DFT results

compound, space group, system, method, remark, result
NbSe2Cl2, P-1, -, HSE12, -, calculated minimum direct band gap 2.341 eV; hole conductivity effective mass (directional harmonic mean) 2.203 m0
BaSrCuGe(11-20) surface, R3m, 10.8 Å thick film, optB88-vdW, -, work function Φ 2.85 eV
Hf3Zr2Ti2N7, C2/m, -, DFT-LDA, -, DOS near EF (about ±0.4 eV) 0.395 states/eV per atom
VMn2Zn(110) surface, P4/mmm, 4.1 Å thick film, DFT-LDA, doubtful, total magnetic moment per atom 0.83 μ_B/atom
Sr4N2HBr, R-3m, "O_N center, 1 in every 8 substituted", DFT (PBEsol), doubtful, cell spin magnetic moment 0.230 Bohr magnetons; maximum atom-resolved spin moment 0.009 Bohr magnetons
NbVC, P3m1, "Vac_C^{0} center (next to 6 V), supercell size: 36 atoms", DFT (PBEsol), -, DOS near EF (about ±0.4 eV) 0.712 states/eV per atom
PtAuGa2, -, "(110) film, about 9 Å thick (on the ordered crystal's own axes), with In for the outermost Ga", r2SCAN meta-GGA, -, calculated bandgap 0.00 eV
Pb3CdS2Se2(10-10) surface, R-3m, 3.6 Å thick film, r²SCAN+rVV10, -, calculated minimum direct band gap 0.295 eV